DFT results

fluorinated (10-10)-oriented wurtzite ZnO, fluorine areal density 11.9×10¹⁴ cm⁻², reaction Zn(N2H4)2* + 2 F* → Zn vacancy + ZnF2(N2H4)2(g) at a top Zn atom (originally bonded to 4 F and 1 O), in-plane supercell area: 1.34 nm2 / r2SCAN+rVV10 (remark: not checked against measurements; a state may be metastable; the surface is metastable, as it has a lower form) / desorption energy of the volatile etch product 3.74 eV